Computed values

Q: What does r²SCAN+rVV10 give for a neutral Al atom on In's site in clean cation-polar (A) InP(111)-2×2 surface (surface supercell of 1.80 nm²)?
A: The average aluminum–host bond length in the first atomic layer of the surface is 2.35 angstrom, the average bond length between Al in the third atomic layer and its host neighbors is 2.39 angstrom and the average Al bond length to host neighbours, 5th atomic layer is 2.40 angstrom.